First-principles data

LDA gives a sheet of WSSe [P-3m1] (3 layers) (remark: doubtful) an IP of 5.39 eV. LAK gives the (010) face of ordered Sn0.5Si0.5O2 [Pc, no. 7] (10.7 Å thick film) an IP of 8.38 eV. PBE+D3(BJ) gives LiBiCl4 (lithium bismuth chloride) [C2/m, no. 12] a calculated band gap of 2.84 eV. PBEsol gives the (001) face of tantalum hemicarbide (Ta2C) [Pbcn, no. 60] (5.4 Å thick film) a surface energy σ of 3.82 J m-2. LDA gives Cs2SrPbF6 (cesium strontium lead fluoride) [Fm-3m, no. 225] (remark: doubtful: it includes the strain energy of another functional's geometry) a ΔE_mix vs. Pm-3m CsSrF3 and Pm-3m CsPbF3 of 3.511 meV/atom. PBEsol gives a V(W)⁰ center (site 2 of 3) in ordered W0.75Mo0.25O3 [P4, no. 75] (32-atom host supercell) (remark: doubtful) a net spin magnetic moment per cell of 2 Bohr magnetons. PBEsol gives a (101)-oriented film of intermetallic MnGa (thickness ≈ 9 Å, indexed as {111} in the underlying cubic cell, Al substituted for the outermost Ga) a calculated band gap of 0.00 eV. r²SCAN+rVV10 gives the (010) face of TaVO5 (tantalum vanadium oxide) [P21/m, no. 11] (5.6 Å thick film) an IP of 7.24 eV. SCC-DFTB (tight binding) predicts that the (001) face of silver (Ag) [Fm-3m, no. 225] (8.1 Å thick film) has a DOS within ~0.2 eV of E_F of 0.279 states/eV per atom. PBEsol gives gold (Au) [I4/mmm, no. 139] a DOS within ~0.2 eV of E_F of 0.287 states/eV per atom and a mean Fermi speed of 13.65 10⁵ m/s. PBE gives Cd2Zn2SiGeS8 [C2/m] a cell length a of 12.84 Å, a length of lattice vector b of 7.359 Å and a c of 7.360 Å. SevenNet-l3i5+D3(BJ) (machine-learned potential) predicts that ScTaS6 (scandium tantalum sulfide) [Pm, no. 6] has a mean atomic volume of 18.8 Å³/atom.